Simulation summary

When Ti<sub>3</sub>VO<sub>6</sub> (space group R3) (+2.25% uniaxial strain along [11-20], other dimensions held) is calculated with PBEsol (remark: doubtful), the density of states N(E) averaged over approximately E<sub>F</sub> ± 0.2 eV is 0.276 states/eV per atom.

When ordered Nb<sub>0.8</sub>Ta<sub>0.2</sub>N (space group I4/mmm) is calculated with PBEsol, the density of states N(E) averaged over approximately E<sub>F</sub> ± 0.2 eV is 0.474 states/eV per atom.

When CoNiAl2 (space group Cmmm) (-0.5% biaxial strain in the (001) plane) is calculated with PW91, the density of states N(E) averaged over approximately E<sub>F</sub> ± 0.2 eV is 0.648 states/eV per atom.

We ran PBE on W<sub>6</sub>RhPt (space group P4/mmm) and found that its density of states N(E) averaged over approximately E<sub>F</sub> ± 0.2 eV is 0.894 states/eV per atom.

We ran rev-vdW-DF2 on InSn (space group Pm-3m) and found that its density of states N(E) averaged over approximately E<sub>F</sub> ± 0.2 eV is 0.551 states/eV per atom and its mean carrier speed at the Fermi energy is 12.52 10⁵ m/s.

We ran PBEsol on PtCu<sub>4</sub> (space group R-3m) (+1.5% biaxial strain in the (0001) plane) and found that its density of states N(E) averaged over approximately E<sub>F</sub> ± 0.2 eV is 0.343 states/eV per atom and its average in-plane stress (tensile positive) is 4.926 GPa.

When Bi<sub>2</sub>RuFeO<sub>6</sub> (space group R3) is calculated with PBEsol, the density of states N(E) averaged over approximately E<sub>F</sub> ± 0.2 eV is 0.674 states/eV per atom and the largest on-site spin moment is 3.598 μB.

When Hf<sub>2</sub>Zn (space group I4/mmm) is calculated with WC, the density of states N(E) averaged over approximately E<sub>F</sub> ± 0.2 eV is 0.747 states/eV per atom and the mean carrier speed at the Fermi energy is 3.877 10⁵ m/s.

We ran PBE on PbSnO<sub>2</sub>S (space group P4/mmm) (remark: doubtful) and found that its density of states N(E) averaged over approximately E<sub>F</sub> ± 0.2 eV is 0.083 states/eV per atom.

We ran PBEsol on ZrPd<sub>5</sub> (space group F-43m) (on the lattice of ZrCu5) and found that its density of states N(E) averaged over approximately E<sub>F</sub> ± 0.2 eV is 0.527 states/eV per atom.

When LiIrF<sub>6</sub> (space group R-3) is calculated with PBE, the density of states N(E) averaged over approximately E<sub>F</sub> ± 0.2 eV is 0.794 states/eV per atom, the spin polarisation in the vicinity of the Fermi level is -100 % and the largest on-site spin moment is 0.879 μB.

We ran vdW-DF on Ru<sub>2</sub>Pt (space group P-62m) and found that its density of states N(E) averaged over approximately E<sub>F</sub> ± 0.2 eV is 1.158 states/eV per atom.

When ordered Ga<sub>0.5</sub>Al<sub>0.5</sub> (space group P-3m1) (+3.6% biaxial strain in the (0001) plane, other dimensions held) is calculated with LDA, the density of states N(E) averaged over approximately E<sub>F</sub> ± 0.2 eV is 0.413 states/eV per atom.

We ran rSCAN on TaMoS<sub>4</sub> (space group Cm) and found that its density of states N(E) averaged over approximately E<sub>F</sub> ± 0.2 eV is 0.423 states/eV per atom.

We ran RPBE on MoCoZn<sub>2</sub> (space group P4/mmm) and found that its density of states N(E) averaged over approximately E<sub>F</sub> ± 0.2 eV is 1.006 states/eV per atom, its mean carrier speed at the Fermi energy is 2.664 10⁵ m/s, its spin polarisation in the vicinity of the Fermi level is -51.13 % and its largest on-site spin moment is 1.555 μB.

We ran PBE on Ca<sub>2</sub>AgSn (space group Amm2) (-0.8% uniaxial strain along [001]) and found that its density of states N(E) averaged over approximately E<sub>F</sub> ± 0.2 eV is 0.497 states/eV per atom.

We ran AM05 on Fe<sub>2</sub>Pt<sub>2</sub>Pd<sub>3</sub> (space group I4/mmm) and found that its density of states N(E) averaged over approximately E<sub>F</sub> ± 0.2 eV is 1.322 states/eV per atom, its spin polarisation in the vicinity of the Fermi level is -22.86 % and its largest on-site spin moment is 2.931 μB.

When HfZrNbN<sub>3</sub> (space group I4mm) (+3% biaxial strain in the (001) plane, other dimensions held) is calculated with PBEsol, the density of states N(E) averaged over approximately E<sub>F</sub> ± 0.2 eV is 0.397 states/eV per atom, the strain energy per atom is 42.77 meV/atom and the average in-plane stress (tensile positive) is 19.19 GPa.

We ran MS2 on AuIn4 (space group C2/m) (+1% biaxial strain in the (100) plane) and found that its density of states N(E) averaged over approximately E<sub>F</sub> ± 0.2 eV is 0.395 states/eV per atom.

We ran WC on GeGa2S4 (space group R-3m) (at 8 GPa) and found that its density of states N(E) averaged over approximately E<sub>F</sub> ± 0.2 eV is 0.167 states/eV per atom.

We ran r²SCAN on IrCo<sub>2</sub>NiAl<sub>4</sub> (space group Pmmm) (-2.25% biaxial strain in the (001) plane) and found that its density of states N(E) averaged over approximately E<sub>F</sub> ± 0.2 eV is 0.292 states/eV per atom, its spin polarisation in the vicinity of the Fermi level is 23.45 % and its largest on-site spin moment is 0.686 μB.

When cubic titanium trialuminide is calculated with WC, the density of states N(E) averaged over approximately E<sub>F</sub> ± 0.2 eV is 0.583 states/eV per atom and the mean carrier speed at the Fermi energy is 5.204 10⁵ m/s.

When a nanosheet of WReS<sub>3</sub>Te is calculated with WC, the density of states N(E) averaged over approximately E<sub>F</sub> ± 0.2 eV is 0.577 states/eV per atom.

We ran r²SCAN on hcp elemental tin (space group P6<sub>3</sub>/mmc) (at 4.5 GPa) and found that its density of states N(E) averaged over approximately E<sub>F</sub> ± 0.2 eV is 0.458 states/eV per atom.